| Formula | Space group | Case | Theory | Mean distance to the nearest neighbour [Å] | Distance between the film's outermost nuclei [Å] | Shortest distance between two atoms [Å] |
|---|---|---|---|---|---|---|
| W2IrRh | P4/mmm | (110) surface, 7.7 Å thin film | r2SCAN meta-GGA | 2.642 | 5.711 | 2.621 |
| Au3Sn4 | C2/m | (100) surface, 7.5 Å thin film | DFT (PBEsol) | 2.758 | 6.701 | 2.675 |
| ZrPd5Ag2 | I4/mmm | (100) surface, 8.1 Å film | r2SCAN meta-GGA | 2.728 | 6.251 | 2.657 |
| RuSn4 | Ccce | (110) surface, 8.2 Å film | DFT (PBEsol) | 2.653 | 7.258 | 2.596 |
| LaIrAl | Pnma | (010) surface, 4.2 Å film | r2SCAN meta-GGA | 2.542 | 3.007 | 2.469 |
| Sc5Co4Ga | P4/mmm | (101) surface, 9.2 Å film | DFT (PBEsol) | 2.570 | 8.498 | 2.438 |
| InSn3Se4 | P4/mmm | (110) surface, 8.9 Å thin film | r2SCAN meta-GGA | 2.864 | 5.869 | 2.610 |
| Fe5PtPdNi3 | P4mm | (110) surface, 7.3 Å thin film | DFT (PBEsol) | 2.453 | 5.838 | 2.367 |